{"compound": "Ga2CoFe4 (0001)", "space_group": "R-3m, No. 166", "system": "17.4 Å film", "method": "DFT-PBEsol", "electronic density of states near the Fermi level (within about 0.2 eV) [states/eV per atom]": 0.862, "near-EF spin polarization [%]": -24.16, "highest spin magnetic moment among all atomic sites [μ_B]": 2.661}
{"compound": "Bi2ZnO6", "space_group": "P-31m, No. 162", "method": "DFT-PBEsol", "electronic density of states near the Fermi level (within about 0.2 eV) [states/eV per atom]": 0.361}
{"compound": "Al3NiIr2Y3 (10-10)", "space_group": "P-62m, No. 189", "system": "17.9 Å film", "method": "DFT-PBEsol", "electronic density of states near the Fermi level (within about 0.2 eV) [states/eV per atom]": 0.690}
{"compound": "GaRh2Ta (110)", "space_group": "P4/mmm, No. 123", "system": "4.1 Å film", "method": "DFT (r2SCAN)", "electronic density of states near the Fermi level (within about 0.2 eV) [states/eV per atom]": 0.675}